Calculated properties

MoTeS/WS2 bilayer / r²SCAN+rVV10 with HSE06 band edges (remark: this method failed a lab check: barrier for holes) / ΔEv (WS2 relative to MoTeS): 0.370 eV
W0.5Mo0.5Se2/SnS2 bilayer / r²SCAN+rVV10 with HSE06 band edges (remark: this method failed a lab check: barrier for holes) / ΔEv (SnS2 relative to W0.5Mo0.5Se2): -1.906 eV
substitutional B on the Si site at the Er3Si5(11-21)/Si(001) interface, impurity sheet density 1.69×10¹⁴ cm⁻² / r2SCAN (remark: another sort of site lies lower; a lone dopant may differ; an idealized interface; this method failed its lab check) / E(interstitial at interface) − E(main interface site): 0.08 eV / energy difference (Si site in the 3rd atomic plane of Er3Si5 minus main interface site): 0.00 eV / E_rel of an interstitial in the Er3Si5 interior vs. the main interface site: -0.30 eV / E_rel (Si site, Er3Si5 interior, main interface site = 0): 0.01 eV
cubic ScB12(110)/zinc-blende AlSb(110) junction / r²SCAN+rVV10 / shortest interatomic distance across the interface: 2.09 Å / interface dipole potential: 0.17 eV
hexagonal Mg(0001)/α-B6O(0001) junction / r²SCAN+rVV10 / shortest interatomic distance across the interface: 2.30 Å / interface dipole potential: -0.83 eV
trigonal Li2ZrF6(10-10) with a cubic CoAl(110) overlayer / r²SCAN+rVV10 with HSE06 band edges (remark: this method failed a lab check: a barrier's change between two metals on one substrate) / Schottky barrier height for electrons: 2.90 eV / Schottky barrier height for holes: 6.08 eV
Pm-3m TmAu(111) on I41/amd LuPO4(110) / r²SCAN+rVV10 / shortest interatomic distance across the interface: 2.17 Å / interface dipole potential: 0.14 eV
cubic V3Sb(100)/rhombohedral Cs2O(0001) junction / r²SCAN+rVV10 / shortest interatomic distance across the interface: 3.20 Å / interface dipole potential: 1.94 eV
Pb(111) coating on SrO-terminated SrTiO3(001) / r²SCAN+rVV10 (remark: this method failed a lab check: a work of adhesion's change between two substrates) / interface separation energy: 0.51 J/m2 / interfacial work of adhesion (bounded above by 2γ of the metal): 0.51 J/m2 / contact angle θ: 84 degrees
cubic GaP(110)/perovskite CaSnO3(100) junction / r²SCAN+rVV10 / work of separation per unit area: 1.48 J/m2 / shortest interatomic distance across the interface: 1.96 Å / interface dipole potential: 1.15 eV
GaN/In0.125Al0.625Ga0.25N on Al0.25Ga0.75N(0001) / HSE06 + SOC (remark: this method failed a lab check: barrier for holes) / ΔEv (GaN relative to In0.125Al0.625Ga0.25N): 0.263 eV
NbAl3/3C-SiC(100) Schottky junction / r2SCAN / areal energy density of the interface: 2.45 J/m2
interface of ZnTe0.875S0.125 with Zn0.625Cd0.125Mg0.25Se, pseudomorphic on InP(001) / HSE06 + SOC / ΔEc (Zn0.625Cd0.125Mg0.25Se relative to ZnTe0.875S0.125): -0.712 eV / ΔEv (ZnTe0.875S0.125 relative to Zn0.625Cd0.125Mg0.25Se): 1.034 eV / calculated bandgap of ZnTe0.875S0.125: 1.949 eV / calculated bandgap of Zn0.625Cd0.125Mg0.25Se: 2.271 eV
monoclinic La2Si2O7(011)/cubic Si(110) / r²SCAN+rVV10 with HSE06 band edges / ΔEv (La2Si2O7 relative to Si): -2.55 eV / ΔEc (La2Si2O7 relative to Si): 3.28 eV
tetragonal CuBSe2(101)/orthorhombic TlF(100) junction / r²SCAN+rVV10 / work of separation per unit area: 0.38 J/m2 / shortest interatomic distance across the interface: 2.64 Å / interface dipole potential: 0.49 eV
F-43m VFeSb(110) on Pca21 ZrO2(110) / r²SCAN+rVV10 / work of separation per unit area: 1.71 J/m2 / shortest interatomic distance across the interface: 1.73 Å / interface dipole potential: 1.34 eV